Simulation summary

Q: What does GLLB-SC give for tetragonal silicon disulfide in No. 122?
A: The calculated bandgap energy is 5.35 eV.

Q: What does OFR2 give for intermetallic LiAuSn in No. 194?
A: The calculated bandgap energy is 0.00 eV.

Measurements on unstrained TaPt (phase not stated) find a band gap of 0 eV (a metal, no gap).
Q: What does hybrid DFT (HSE06) give for intermetallic TaPt in No. 63 (+1.5% isotropic strain within the (010) plane)?
A: The calculated bandgap energy is 0.00 eV.

Q: What does revTPSS give for SSeSn4Te2 in No. 160 (under 3 GPa pressure)?
A: The calculated bandgap energy is 0.00 eV.

Q: What does r2SCAN+SOC give for the indium aluminum arsenide In5Al3As8 in No. 8?
A: The calculated bandgap energy is 0.75 eV.

Task: estimate the LDA (VWN) result for Ca8GeP2Sn in No. 139.
Answer: calculated bandgap energy 0.00 eV

Q: What does HSEsol give for the magnesium cadmium sulfide MgCd3S4 in No. 156 (ε = +3% along [0001], all other strain components zero)?
A: The calculated bandgap energy is 2.32 eV.

Q: What does GW (G0W0 from PBE) give for the gallium aluminum phosphide GaAl2P3 in No. 156 (+2% [0001] uniaxial strain)?
A: The calculated bandgap energy is 2.10 eV.